Computed values

Calculations on the Li_Ga–P_N complex in GaN (charge -1, spin 1/2, about C3v symmetry, nucleus: Ga with 3 N at 1.93 to 1.95 Å and 1 P at 2.24 Å, 2.24 Å from the atom with the most spin, mean of 3 alike) with r2SCAN on HSE06 geometries yield a ⁶⁹Ga nuclear quadrupole coupling eQV_zz/h of -6.20 MHz and a ∫(ρ↑ − ρ↓) dV over the atom's Voronoi cell of 0.014 electrons.